| Crystal | Symmetry | Functional | Volume [A^3/atom] |
|---|---|---|---|
| LaZnSiSb | P4̄m2 | r²SCAN+rVV10 | 24 |